DFT results

| formula | space group | case | functional | remark | result |
|---|---|---|---|---|---|
| elementary step CH$_{3}$CH* + O* → CH$_{3}$C* + OH* on W(110) | - | - | rev-vdW-DF2 | - | carbon-hydrogen distance in the activated complex (bond being broken) 1.57 Å; d(H–O) at the transition state for the incipient bond 1.21 Å; imaginary frequency of the transition state (magnitude, rigid slab) 1397 cm⁻¹; Bader charge on the adsorbate in the transition state (net) -1.71 e; ZPE difference between transition state and initial state -0.11 eV |
| α-cristobalite SiO2(101) with 4.9 single silanols per nm² | - | band of the bend of OH bonded to Si (mixed with the bend of OH bonded to Hf and Si; Si-O stretch of OH bonded to Si; the 2nd highest in wavenumber of 3 such; one mode per cell) at the reacting site after the step O-H* + Hf(OMe)4 → O-Hf(OMe)3* + MeOH, 1.6 nm² cell | r2SCAN+rVV10 | such values missed their lab check in r2SCAN+rVV10; the product may have lower forms | band position (harmonic approximation) 1003 cm⁻¹ |
| reaction Al(CH3CH(CH2)CH3)(N(CH3)2)* → Al(CH3CH(CH2)CH3)* + N(CH3)2* on Al-terminated Al3Ti(110) | - | - | optB88-vdW//rev-vdW-DF2 | this method puts whole depositions too far uphill | reaction energy with each species adsorbed separately 0.28 eV |
| a-Al$_{2}$O$_{3}$ slab with 7.2 surface OH per nm² | - | reaction nPrCOOH → C4H7O2* + H* (nPrCOOH = butanoic acid), 1.11 nm² supercell | optB88-vdW//r2SCAN+rVV10 | not checked against measurements; one patch of a glass that a learned potential made; other bonds change too; the slab has a lower form | reaction energy to the adsorbed products, relative to the separated reactants -1.67 eV |
| gallium(III) nitride | - | Li at an interstitial site ($\mathrm{Li_{i}}$), chemical potentials referenced to the elemental phases | HSE | a lower state may be missing; not checked against measurements | defect formation enthalpy with the Fermi energy at midgap 0.29 eV; ground-state defect charge for E$_{F}$ − E$_{V}$ = E$_{g}$/2 1 e; ΔE$_{f}$(q = +1) with the Fermi energy at the VBM -1.32 eV |
| dissociation step Mo(PF$_{3}$)$_{6}$(a) → Mo(PF$_{3}$)$_{5}$(a) + PF$_{3}$(a) on the Si-terminated (10-11) slab of hexagonal MoSi$_{2}$ | - | - | optB88-vdW//rev-vdW-DF2 | the same calculation in rev-vdW-DF2 missed its lab check | barrier height from the adsorbed reactant to the transition state 1.27 eV; transition-state energy relative to the gas-phase reactant 0.55 eV |
| SiFI2 adsorbed on the Si-terminated CoSi2(111) surface | - | - | r2SCAN+rVV10//rev-vdW-DF2 | the same calculation in rev-vdW-DF2 missed its lab check | reaction energy of formation from gaseous HF, SiH$_{4}$, HI and H$_{2}$ -4.07 eV |
| monoclinic (P21/c) HfO2 with Y on 12.5% of the cation sites and compensating vacancies on 3.12% of the O sites | - | clamped to the polar phase's (001) plane at 0% biaxial strain, in its own lowest orientation, one quasi-random Hf28Y4O62 cell | HSE06 on r2SCAN+rVV10 geometries | not checked against measurements | calculated band gap (counting any defect levels) 5.33 eV |
| hexagonal wurtzite Al$_{0.75}$Sc$_{0.25}$N with 8.33% anion-site P doping | - | zero external stress, single Al$_{36}$Sc$_{12}$P$_{4}$N$_{44}$ SQS cell, concerted ferroelectric switching via layered hexagonal geometry | r2SCAN+rVV10 | this method missed its lab check; real films switch at far lower fields | intrinsic E$_{c}$ from the steepest slope of the path (forward) 24.4 MV/cm; backward intrinsic coercive field (maximum-slope estimate from the switching path) 21.9 MV/cm |
| wurtzite Al0.75Sc0.25N with Ca on 2.08% of the cation sites and Hf on 2.08% of the cation sites | - | stress-free, one quasi-random Al34Sc12HfCaN48 cell, single domain | r²SCAN | not checked against measurements | piezoelectric stress constant e33 2.16 C/m²; piezoelectric stress constant e31 -0.67 C/m²; piezoelectric stress constant e15 -0.28 C/m²; effective e$_{31}$ of a clamped film -1.79 C/m² |
| monoclinic zirconium oxide | P2$_{1}$/c | Mo atom occupying a Zr lattice site ($\mathrm{Mo_{Zr}}$), total magnetic moment 1 μB for q = +1 and 2 μB for q = 0 | HISS | the host also self-traps holes; such barriers missed their lab check, and real ones can be far lower | Marcus barrier for hole capture in charge state 0 0.75 eV |
| SiH$_{2}$OC(CH$_{3}$)(CHC(CH$_{3}$)(O))/NiSi$_{2}$(111) (Si-terminated) | - | - | rev-vdW-DF2 | this method missed its lab check | reaction energy of formation from gaseous CH$_{4}$, H$_{2}$O, SiH$_{4}$ and H$_{2}$ 3.08 eV |
| tetragonal (P42/nmc) Hf0.5Zr0.5O2 with Sm on 12.5% of the cation sites and compensating vacancies on 3.12% of the O sites | - | stress-free, one quasi-random Hf14Zr14Sm4O62 cell | r2SCAN+rVV10 | the tetragonal cell is distorted, and is tetragonal only on average; nearer to cubic than to tetragonal | unit-cell volume per cation site 34.00 Å³ |
| reaction Ru(acac)3* → Ru(acac)2* + acac* on Ru(0001) precovered with 3.8 NH per nm² | - | 1.59 nm² cell, acac: acetylacetonate | rev-vdW-DF2 | this method missed its lab check on clean surfaces' barriers; the barrier may be too high, as the path starts above the reactants' lowest state; DFT didn't follow the whole path | barrier height from the adsorbed reactant to the transition state 0.53 eV |
| second transition state in the aqueous oxidation of the In-P bond of InCl2(H2O)-PH2 (a cluster model of InP) by H2O2 | - | 3 further explicit waters, etchant at 1 mol/L, multistep oxidation; at this point: In-O forms and H transfer | ωB97M-V/SMD//B3LYP-D4 | - | Wiberg bond index of the In–P bond to the leaving group 0.56; IAO partial charge of the central In 1.21 e; IAO charge q(P) of the leaving atom 0.24 e; forming-bond In–O Wiberg index 0.09 |
| sigma-11 coincidence site lattice boundary on (332) with symmetric tilt about [1-10] in fcc aluminum | - | - | PBEsol + Landauer transport | the same calculation in r2SCAN missed its lab check | AR 0.310 fΩ m²; average electron reflection coefficient 31.2 %; conductance per area from the Landauer formula 1.007 ×10¹⁵ S/m² |
| F on O's site in a stack of orthorhombic Hf0.5Zr0.5O2 between W(001) electrodes with 6.0 more O per nm² | - | in o-Hf$_{0.5}$Zr$_{0.5}$O$_{2}$, 8.9 Å from the electrode surface plane at interface 2, 2 Hf + 1 Zr site coordination, areal density 7.5×10¹³ cm⁻² | r²SCAN | one site in one model; not checked against measurements | E^f at E$_{F}$ of the metal electrode, vs. F$_{2}$ and O$_{2}$ molecules -0.12 eV |
| a single Cu adatom on Si(111), with one CH3 on each top Si atom | - | unreacted with the surface | rev-vdW-DF2 | the same calculation in r2SCAN+rVV10 missed its lab check; an atom lies within the surface | E$_{b}$ = E$_{slab}$ + E$_{atom}$ − E$_{slab}$+atom 1.73 eV |
| F_O defect in a-In-Ga-O (In/Ga = 1/2) | - | for E$_{F}$ at the conduction band minimum and ½F$_{2}$ and ½O$_{2}$ reservoirs, at the oxygen site formerly bound to gallium at 1.87, 1.88 and 2.04 Å | HSE | a learned potential made the glass; not checked against measurements; one site in one model | defect formation energy, q = +1 -0.17 eV; defect formation energy, q = -1 1.13 eV |
| 1T-titanium diselenide | - | geometry optimized at the r²SCAN level | r2SCAN + SOC + Boltzmann transport with a constant relaxation time | the same calculation in r2SCAN missed its lab check on Hall coefficients for a constant mean free path; without dispersion, so weakly bound layers or chains may lie too far apart; it has a gap, or nearly one, in some functional, so may be no metal; the lattice has imaginary phonons at 295 K in one or more functionals; the mean Hall coefficient's sign depends on the scattering that is assumed; so anisotropic that a polycrystal's value can lie far from the mean | low-field Hall coefficient R$_{0}$ for H ∥ a at T = 295 K -32.5 ×10⁻¹⁰ m³/C; R$_{H}$ (ordinary, B → 0, B ∥ c, T = 295 K, negative if electron-like) 108 ×10⁻¹⁰ m³/C; orientation-averaged normal Hall coefficient at 295 K (low field, negative for n-type conduction) 14.5 ×10⁻¹⁰ m³/C |
| hydrogen-passivated Si$_{0.5}$Ge$_{0.5}$(100)-(2×1) surface with a single H on every dimer atom | - | reaction PH3 → PH2* + H* (opening one of the surface's Si-Ge bonds), 1.22 nm² supercell | rev-vdW-DF2//r2SCAN+rVV10 | not checked against measurements; one random arrangement of the alloy | reaction energy to the adsorbed products, relative to the separated reactants -0.23 eV |
| N_O defect in a-Ga-Zn-O (Ga/Zn = 1/5) | - | at the oxygen site with four zinc nearest neighbours at 1.89, 1.94, 1.96 and 2.19 Å prior to defect formation | HISS | a learned potential made the glass; not checked against measurements, and a related check on crystals missed; a single hole may be bound too weakly; one site in one model | U_eff -0.01 eV |
| polar orthorhombic hafnium dioxide | Pca2$_{1}$ | pair made of a N atom occupying an O lattice site and an O monovacancy ($\mathrm{N_{O}}$–$\mathrm{V_{O}}$), charge 0, spin 1/2, on the O site with 3 Hf at a mean 2.10 Å and the O site with 4 Hf at a mean 2.18 Å, about C1 symmetry, nucleus: N with 4 Hf at 2.07 to 2.21 Å, part of the defect, 4.47 Å from the atom with the most spin | HSE | the electron may be partly the host's own | ¹⁴N Fermi contact hyperfine constant 4.54 MHz; ¹⁴N anisotropic hyperfine constant b (A∥ = a + 2b) 1.92 MHz; atomic spin population (Voronoi partitioning) 0.063 electrons; atomic s spin population ρ$_{s}$ (PAW sphere) 0.002 electrons; p contribution to the site's PAW-sphere spin magnetisation 0.020 electrons |
| wz-AlN:Sr,Zr with 12.5% Sr and 12.5% Zr as percentages of all cation sites | - | stress-free, Al$_{36}$Sr$_{6}$Zr$_{6}$N$_{48}$ SQS supercell, one configuration | r2SCAN+rVV10 | this method missed its lab check | kt² 6.4 % |
| electron-attachment-induced fragmentation of vapor-phase AsFBr into AsF⁻ and neutral Br | - | - | PBE0-D3(BJ)//ωB97X-D3(BJ) | not checked against measurements | thermochemical threshold at 0 K 1.84 eV |
| gas-phase ion-pair formation e⁻ + SiH2F(NsBu2) → SiH2(NsBu2)⁺ + F⁻ + e⁻ | - | - | B2GP-PLYP-D3(BJ)//ωB97X-D3(BJ) | not checked against measurements | thermochemical threshold at 0 K 9.13 eV |
| isolated neutral Al–Mn diatomic system | - | lowest state identified, spin-unrestricted SCF | scalar-relativistic Hartree-Fock | unlike r2SCAN's | excess of α over β electrons at an interatomic distance of 2 Å 8; excess of α over β electrons at an interatomic distance of 2.2 Å 8 |
| gas-phase dissociative electron attachment e⁻ + ZrCp2Cl2 → ZrCpCl2⁻ + Cp | - | - | ωB97M-V//ωB97X-D3(BJ) | not checked against measurements; a ground state's spin is unsure | thermochemical threshold at 0 K 2.83 eV |
| Heusler InPd$_{2}$Lu | - | geometry optimized at the r²SCAN level | PBEsol + Boltzmann transport with a constant mean free path | not checked against measurements | three-axis average of the transverse orbital MR at a field-mean free path product of 100 T nm 1.1 %; three-axis average of the transverse orbital MR at a field-mean free path product of 1000 T nm 32 %; longitudinal orbital magnetoresistance Δρ/ρ at Bℓ = 100 T nm, averaged over three axes 0.40 %; longitudinal orbital magnetoresistance Δρ/ρ at Bℓ = 1000 T nm, averaged over three axes 10 % |
| Fe on W's site beside a vacancy of Se in free-standing monolayer 2H-WSe2 | - | - | r2SCAN+rVV10 | not checked against measurements | formation energy when neutral (from bcc Fe, bcc W and solid Se) 4.52 eV |
| Si3N4 | P63/m | cleavage on the (10-11) plane, β-Si3N4-type structure, cut between atomic planes 0.26 Å apart, with N outermost on both sides | r²SCAN | - | cleavage stress σ at an opening of 1.4 Å (unrelaxed) 27.5 GPa; cleavage stress σ at an opening of 1.9 Å (unrelaxed) 7.00 GPa; cleavage stress σ at an opening of 2.6 Å (unrelaxed) 2.15 GPa; cleavage stress σ at an opening of 3.6 Å (unrelaxed) 0.53 GPa |
| aqueous-phase [SnF$_{4}$(H$_{2}$O)$_{2}$] | - | octahedral coordination, spin singlet | ωB97M-V/SMD//B3LYP-D4 with no outer waters | - | Sn–F Wiberg bond index (min) 0.51; largest WBI among the Sn–F bonds 0.52; Sn–OH₂ bond order (Wiberg) 0.34 |